[ωB97M-V/SMD//B3LYP-D4] second transition state in the aqueous oxidation of the Ge-Ge bond of GeH2F-GeH3 (a cluster model of germanium) by H2O2, 3 further explicit waters, etchant at 1 mol/L, multistep oxidation; at this point: 2 Ge-O bonds form, Ge-Ge breaks and O-O breaks: Wiberg bond index (WBI) for the Ge-Ge bond to the departing group = 0.73, partial charge on the central Ge from IAO population analysis = 0.85 e, IAO atomic charge on the departing Ge atom = 0.28 e, Wiberg bond index (WBI) for the incipient Ge–O bond = 0.05
[ωB97M-V/SMD//B3LYP-D4] second transition state in the aqueous cleavage of the Ge-Ge bond of Ge(OH)3-GeH3 (a cluster model of germanium) by HF2⁻, 3 further explicit waters, etchant at 1 mol/L, associative path; at this point: Ge-Ge breaks: Wiberg bond index (WBI) for the Ge-Ge bond to the departing group = 0.12, partial charge on the central Ge from IAO population analysis = 1.78 e, IAO atomic charge on the departing Ge atom = -0.36 e
[ωB97M-V/SMD//B3LYP-D4] transition state in the aqueous cleavage of the Ge-Ge bond of GeH(SiH3)2-GeH3 (a cluster model of SiGe) by HF, 3 further explicit waters, etchant at 1 mol/L, direct path with no adduct; at this point: Ge-F forms, Ge-Ge breaks and 4 H transfers: Wiberg bond index (WBI) for the Ge-Ge bond to the departing group = 0.09, partial charge on the central Ge from IAO population analysis = 0.47 e, IAO atomic charge on the departing Ge atom = -0.19 e, Wiberg bond index (WBI) for the incipient Ge–F bond = 0.52
[ωB97M-V/SMD//B3LYP-D4] intermediate in the aqueous oxidation of the Ge-Ge bond of Ge(OH)3-GeH3 (a cluster model of germanium) by HO2⁻, 3 further explicit waters, etchant at 1 mol/L, multistep oxidation; at this point: adduct: Wiberg bond index (WBI) for the Ge-Ge bond to the departing group = 0.88, partial charge on the central Ge from IAO population analysis = 1.33 e, IAO atomic charge on the departing Ge atom = 0.22 e
[ωB97M-V/SMD//B3LYP-D4] first transition state in the aqueous cleavage of the Ge-Ge bond of GeH(GeH3)(OH)-GeH3 (a cluster model of germanium) by OH⁻, 3 further explicit waters, etchant at 1 mol/L, associative path; at this point: Ge-O forms and H transfer: Wiberg bond index (WBI) for the Ge-Ge bond to the departing group = 0.96, partial charge on the central Ge from IAO population analysis = 0.56 e, IAO atomic charge on the departing Ge atom = 0.24 e, Wiberg bond index (WBI) for the incipient Ge–O bond = 0.19
[ωB97M-V/SMD//B3LYP-D4] first transition state in the aqueous cleavage of the Ge-Ge bond of Ge(GeH3)(OH)2-GeH3 (a cluster model of germanium) by HF2⁻, 3 further explicit waters, etchant at 1 mol/L, associative path; at this point: Ge-F forms: Wiberg bond index (WBI) for the Ge-Ge bond to the departing group = 0.94, partial charge on the central Ge from IAO population analysis = 0.92 e, IAO atomic charge on the departing Ge atom = 0.25 e, Wiberg bond index (WBI) for the incipient Ge–F bond = 0.09